Zr3P [P42/n] by r2SCAN => density 6.41 g/cm³, energy above competing phases -49 meV/atom, cohesive energy 6.06 eV/atom, states at Fermi level 0.72 per eV per atom
Ti₃Ta₅C₄ [Pmc2₁] by r2SCAN => shear modulus 136 GPa, Young's modulus 342 GPa
NaTmS₂(101̄4)/WSe₂(0001) stack by r2SCAN+rVV10 => work of separation 0.323 J/m², shortest distance across 3.53 Å, interface dipole 0.0264 eV
RbH(100) with an InP(110) overlayer, coincidence cell 3 by r2SCAN+rVV10 with HSE06 band edges => valence offset (film less substrate) 1.39 eV, conduction offset (film less substrate) -1.13 eV
Pna21 MgGeN2(010) on Cm AlGa3N4(010) [wurtzite (11-20)] by r2SCAN+rVV10 => work of separation 4.23 J/m², shortest distance across 1.89 Å, interface dipole -0.654 eV
Pm-3m BaSnO3(110) on I4/m Ba2CaWO6(112), fit 3 by r2SCAN+rVV10 => work of separation 2.91 J/m², shortest distance across 1.99 Å, interface dipole 0.569 eV
K/BeTe(001) stack by r2SCAN with HSE06 band edges (remark: this method failed a lab check: a barrier's change between two contacts on one III–V crystal; this method failed a lab check: a barrier's change between two nitrides or other such compounds on Si or Ge) => electron barrier 2.15 eV, hole barrier 0.255 eV
NaCl-type HfC by r2SCAN+rVV10 => shear modulus 198 GPa, Young's modulus 470 GPa; vs measured: shear modulus 179 GPa (ceramic, 298 K, self-bonded sintered compact), Young's modulus 424 GPa (rock salt)